formula	case	theory	remark	⁶⁷Zn quadrupolar coupling constant C_Q [MHz]
amorphous InGaZnO4 (cooled at 3 K/ps)	Zn atom (bonded to 5 O at 1.93 to 2.22 Å), defect-free, quenched sample 3	HSE06 on r2SCAN geometries	such values missed their lab check; a learned potential made the glass	-26.8